Ti2Ag in I4/mmm / PET-OMAD-S (machine-learned potential) (remark: without LO-TO splitting) / highest-frequency Γ mode without LO–TO splitting: 283 1/cm
MgCdZnSe3 in Imm2 / r²SCAN (remark: without LO-TO splitting) / highest-frequency Γ mode without LO–TO splitting: 310 1/cm